First-principles data

crystal & system & method & remark & log10(R_Cu(111)/R_SiOCH) for uptake at 150 °C & log10(R_Cu(111)/R_SiOCH) for uptake at 250 °C & log10(R_Cu(111)/R_SiOCH) for uptake at 350 °C \\
\hline
bare Cu(111) versus methylated amorphous SiO2 (a model of SiOCH), with 2.8 Si-CH3 and 1.4 OH per nm² & initial uptake of bis(N,N'-diisopropylacetamidinato)manganese with no inhibitor, precursor at 10 Pa & transition-state theory on r2SCAN+rVV10 (no better than guessing on published processes) & this method missed its lab check on sticking probabilities; first steps on ideal surfaces, not a film's selectivity; one patch of a glass that a learned potential made; the slab may have a lower form; this approach missed its lab check on selectivity; uptake on Cu(111) may be too high; uptake on SiOCH may be too high & 0.0 & 0.0 & 0.0 \\